Compound  System  Method  Remark  Total electron-impact ionization cross section at 50 eV [Å²]  Total electron-impact ionization cross section at 70 eV [Å²]  Total electron-impact ionization cross section at 100 eV [Å²]  Total electron-impact ionization cross section at 200 eV [Å²]  Total electron-impact ionization cross section at 500 eV [Å²]  Total electron-impact ionization cross section at 1000 eV [Å²]
gaseous WO  name: tungsten monoxide  binary-encounter-Bethe (BEB) theory on G0W0 levels//ωB97X-D3(BJ)  not checked against measurements; a ground state's spin is unsure  7.51  7.64  7.30  5.75  3.40  2.07
gaseous HfCpBr  name: bromo(cyclopentadienyl)hafnium  binary-encounter-Bethe (BEB) theory on G0W0 levels//ωB97X-D3(BJ)  not checked against measurements; a ground state's spin is unsure; spin-contaminated  21.6  22.0  20.7  15.8  9.05  5.43
gaseous Rh(NH3)  name: amminerhodium  binary-encounter-Bethe (BEB) theory on G0W0 levels//ωB97X-D3(BJ)  not checked against measurements  13.9  14.1  13.5  10.6  6.25  3.79
gaseous Ir(acac)(cod)  name: (acetylacetonato)(1,5-cyclooctadiene)iridium  binary-encounter-Bethe (BEB) theory on G0W0 levels//ωB97X-D3(BJ)  not checked against measurements  45.0  47.2  45.7  36.2  21.3  12.9
gaseous RuH(PF3)  name: hydrido(trifluorophosphine)ruthenium  binary-encounter-Bethe (BEB) theory on G0W0 levels//ωB97X-D3(BJ)  not checked against measurements  12.6  13.7  13.7  11.6  7.25  4.51
gaseous Co(NO)  name: nitrosylcobalt  binary-encounter-Bethe (BEB) theory on G0W0 levels//ωB97X-D3(BJ)  not checked against measurements; a ground state's spin is unsure; spin-contaminated; lacks the spin-orbit correction  7.07  7.74  7.96  7.10  4.72  3.03
gaseous Rh(CO)(NH3)  name: ammine(carbonyl)rhodium  binary-encounter-Bethe (BEB) theory on G0W0 levels//ωB97X-D3(BJ)  not checked against measurements  13.8  14.5  14.2  11.6  6.99  4.28